Crystal, Symmetry, System, Functional, Remark, Result
"amorphous MoO3 slab with a surface OH density of 4.1 per nm², modeling the native oxide on molybdenum", -, "tricarbonyl(trimethylenemethane)ruthenium adsorbed, cell footprint 1.46 nm², gas pressure set to 10 Pa", transition-state theory on r2SCAN+rVV10, not checked against measurements; one patch of a glass that a learned potential made, "lg θeq for molecular adsorption at 250 °C, with no reactions considered -6.8"
KCu2Se2, I4/mmm, r2SCAN structure, HSE06 + Boltzmann transport with a constant relaxation time, the same calculation in r2SCAN missed its lab check on Hall coefficients for a constant mean free path; so anisotropic that a polycrystal's value can lie far from the mean, weak-field ordinary Hall coefficient at 295 K with the magnetic field along the a axis -1.38 ×10⁻¹⁰ m³/C; ordinary weak-field Hall coefficient at 295 K with the field along the c axis (negative for electron-like carriers) 2.99 ×10⁻¹⁰ m³/C; direction-averaged ordinary low-field Hall coefficient RH at 295 K (negative for electrons) 0.077 ×10⁻¹⁰ m³/C
InGaZnO4, P2/m, "Al on Ga's site next to interstitial F, Ga and Zn ordered in rows, charge 0, spin 1/2, about C1 symmetry, nucleus: Zn with 5 O at 1.96 to 2.20 Å, 2.2 Å from the atom with the most spin", HSE06, -, ⁶⁷Zn quadrupolar coupling constant CQ -8.03 MHz; quadrupolar asymmetry parameter ηQ 0.42; spin density integrated over the atom's Voronoi cell -0.001 electrons; spin-up minus spin-down s occupation in the atom's PAW sphere -0.005 electrons; net p-electron spin within the atom's projector augmented-wave sphere -0.006 electrons; d-projected spin magnetization within the atom's PAW sphere 0.010 electrons
α-quartz SiO2, P3221, "C on Si's site, charge +1, spin 1/2, about C1 symmetry, nucleus: Si with 4 O at 1.61 to 1.62 Å, 4.18 Å from the atom with the most spin", r2SCAN on HSE06 geometries, the isotropic part lacks core polarization, A_iso(²⁹Si) 1.43 MHz; silicon-29 dipolar hyperfine coupling constant (A∥ − A_iso)/2 -0.16 MHz
periclase (magnesium oxide), -, "Mn substitutional on Mg, q = +2, S = 3/2, without phonon–carrier scattering, n_def = 1×10²⁰ cm⁻³", r2SCAN + T-matrix and Boltzmann transport, this method missed its lab check on dopants that give free carriers; the defect's scattering is probably a little low; leaves out scattering by the defect's spin or reorientation, κL reduction at 300 K 17 %; excess thermal resistivity at 300 K 3.9 m K/kW
dangling bond on a Si atom back-bonded to three O atoms near the interface between nitrided SiO2 and Si(110), -, "in a-SiO2 6.1 Å from interface 1, Fermi energy at the Si valence-band edge, against the isolated H2 molecule", HISS, one site in one model; not checked against measurements, "defect formation energy from the H-passivated site, charge state +1 1.44 eV; defect formation energy from the H-passivated site, charge state 0 2.02 eV; defect formation energy from the H-passivated site, charge state -1 4.53 eV"
second intermediate in the aqueous cleavage of the Si-N bond of SiF2-NH in the ring SiF2NH(SiH2NH)2 (a cluster model of silicon nitride) by HF, -, "3 further explicit waters, etchant at 1 mol/L, associative path; at this point: adduct", B3LYP-D4/C-PCM, -, d(Si–N) for the bond to the leaving group 1.954 angstrom
wurtzite AlN, P63mc, "Sn on Al's site, charge -1", HSE06 (partly with r2SCAN force constants) + T-matrix, not checked against measurements; the defect's scattering is probably a little low; a weak resonance can come from the cell's size, resonance frequency for phonon scattering 2.4 THz
adsorbate-free Ru(0001), -, "surface Ru atom (bonded to 9 Ru, and to C of the adsorbate; level with the adsorbate-free surface's top heavy atom; one of 3 alike) beside reacted AlHMe2 (split into CH4Al (on Ru) and CH3 (on Ru)), surface concentration Γ = 0.99 nm⁻²", PBEsol ΔSCF on r2SCAN+rVV10 geometries, "its lab check passed, but had no case like this; other products may be lower", "Ru 3d5/2 binding energy (referenced to the Fermi level, calibrated to one measured line) 279.81 eV; Ru 3d5/2 core-level shift with respect to the substrate line -0.18 eV"
reaction Me-amd* + O* → CH3NC(CH3)NCH2* + OH* on Ir(111), -, "Me-amd: N,N'-dimethylacetamidinate", harmonic transition-state theory on rev-vdW-DF2, this method missed its lab check on barriers, "lg(kf/s⁻¹) at 200 °C, site-normalised, unit coverages 0.3; lg(kf/s⁻¹) at 300 °C, site-normalised, unit coverages 2.4; lg(kf/s⁻¹) at 400 °C, site-normalised, unit coverages 3.9; log10 of the reverse rate constant in s⁻¹ at 300 °C, per site at unit coverages 1.4"
the gas-phase reaction AlH2Cp → AlH2 + Cp, -, -, ωB97M(2)//PBE0-D3(BJ), not checked against measurements, reaction enthalpy ΔrH at T = 298 K 344.4 kJ/mol
gaseous ZnCl(hmds), -, name: (bis(trimethylsilyl)amido)chlorozinc, binary-encounter-Bethe (BEB) theory on Hartree-Fock orbitals with an ωB97M-V threshold, not checked against measurements, electron-impact total ionization cross section (TICS) at 70 eV 30.2 Å²; electron-impact total ionization cross section (TICS) at 100 eV 29.4 Å²; electron-impact total ionization cross section (TICS) at 200 eV 23.4 Å²; electron-impact total ionization cross section (TICS) at 500 eV 13.8 Å²; electron-impact total ionization cross section (TICS) at 1000 eV 8.46 Å²
"slab model of the orthorhombic Pca21 Hf0.5Zr0.5O2 (110) surface (free-standing, 8 cation layers)", -, "polarization along c, alternating Hf/Zr cation planes, biaxially strained by -1.5%, bare surfaces", r2SCAN+rVV10, not checked against measurements, mean metal–ligand bond distance ⟨d⟩ in metal layer 1 numbered from the surface and averaged over the two faces 2.062 angstrom; mean metal–ligand bond distance ⟨d⟩ in metal layer 2 numbered from the surface and averaged over the two faces 2.121 angstrom; mean metal–ligand bond distance ⟨d⟩ in metal layer 3 numbered from the surface and averaged over the two faces 2.125 angstrom; mean metal–ligand bond distance ⟨d⟩ in metal layer 4 numbered from the surface and averaged over the two faces 2.128 angstrom
dissociative electron attachment to gas-phase Ru(C2H4)(CO)3 producing Ru(CO)3⁻ and C2H4, -, -, ωB97M-V//ωB97X-D3(BJ), not checked against measurements, thermochemical threshold at 0 K -0.15 eV
gas-phase reaction GeCl2(NCMe) → GeCl2 + MeCN, -, NCMe: acetonitrile, ωB97M(2)//PBE0-D3(BJ), not checked against measurements, BDE_298 42.6 kJ/mol
reaction Mo((CH3)3CN)* → Mo(CH3C(CH2)(CH3)N)* + H* on Mo/N-terminated β-Mo2N(001), -, -, RPBE//rev-vdW-DF2, the program warned about an electronic state, activation energy from the adsorbed reactant 1.07 eV
amorphous 1:3:2 indium-gallium-zinc oxide, -, "Ga atom (bonded to 4 O; 3.87 Å from the defect) at interstitial H (charge -1; as H on metal; nearest metals Ga at 1.6 Å, Ga at 2.4 Å, Zn at 2.4 Å, Ga at 2.8 Å and Zn at 2.9 Å)", HSE06 on r2SCAN geometries, such values missed their lab check; a learned potential made the glass; usually not the lowest form at this charge; includes a lasting rearrangement of the glass, ⁷¹Ga quadrupolar coupling constant C_Q 16.3 MHz
supported Cu_4 cluster on Mo(110) with a half-monolayer (2×1) adlayer of O in 3-fold hollows, -, adsorbed without reacting with the surface, PBEsol, "the same calculation in r2SCAN+rVV10 missed its lab check; a larger cell may hold a lower, longer shape", energy of the heaped or upright form less the flat-lying form 0.61 eV
"monoclinic (P21/c) Hf0.5Zr0.5O2 with La on 6.25% of the cation sites, Sc on 6.25% of the cation sites and compensating vacancies on 3.12% of the O sites", -, "stress-free, one quasi-random Hf14Zr14La2Sc2O62 cell", r2SCAN+rVV10, not checked against measurements, smallest of the three pseudocubic lattice parameters 5.144 angstrom; intermediate pseudocubic lattice constant 5.217 angstrom; longest pseudocubic axis 5.282 angstrom
(2×1)-reconstructed Si(001) slab with the remaining surface sites capped by Cl atoms, -, "reaction Si3H8(g) → Si2H5* + SiH3* (dissociative adsorption) at the two atoms of one dimer (bare Si and bare Si), cell area 2.36 nm²", RPBE//r2SCAN+rVV10, r2SCAN+rVV10 missed its lab check on barriers, "forward barrier from the adsorbed state 0.70 eV; relative energy of the TS (separated reactants = 0) 1.04 eV; reverse activation barrier Ea,r 2.36 eV; overall energy barrier (largest rise from any state to a subsequent one) 1.04 eV"
Si-N cleavage reaction in silicon nitride wet etching by aqueous NH2O⁻ (model cluster Si(OH)3-NH2), -, "associative pathway, 3 additional explicit waters, etchant concentration 1 mol/L", LC-ωPBE-D3(BJ)/SMD//B3LYP-D4, this method missed its lab check; ωB97M-V's Si-N barriers are far below those from measured etch rates, activation free energy at 25 °C (largest rise from the reactants or any earlier minimum) 42.8 kJ/mol; log10 of the reaction rate per bond in 1/s from the Eyring equation at 25 °C with 1 M etchant 5.3
uncoated Cu2O(111) substrate, -, "ordered monolayer of the phosphonic acid C6H6F9O3P (R-PO(OH)2 → RPO3H* + H*, R = 1H,1H,2H,2H-perfluorohexyl, H* on a surface anion), 1-molecule cell, 3.23 molecules/nm²", rev-vdW-DF2, this kind of calculation missed its lab check; such tilts were far too large; a non-stoichiometric surface may be more stable; includes a rearrangement of the surface, chain tilt angle from the surface normal 43 deg
reaction Ir(EtCp)* → Ir* + (EtCp)* on Si-terminated IrSi(011) (axes b < a < c), -, -, rev-vdW-DF2, DFT didn't follow the whole path, breaking Ir-C bond distance at the TS 2.11 angstrom; magnitude of the imaginary frequency at the transition state in the rigid-slab approximation 57 1/cm; net Bader charge of the adsorbate at the transition state -0.88 e; ZPE correction to the forward barrier -0.06 eV
gaseous VO(OH)3, -, name: trihydroxooxovanadium, binary-encounter-Bethe (BEB) theory on Hartree-Fock orbitals with an ωB97M-V threshold, not checked against measurements; Hartree-Fock's electronic state may differ from DFT's, electron-impact total ionization cross section (TICS) at 100 eV 9.18 Å²; electron-impact total ionization cross section (TICS) at 200 eV 8.13 Å²; electron-impact total ionization cross section (TICS) at 500 eV 5.22 Å²; electron-impact total ionization cross section (TICS) at 1000 eV 3.28 Å²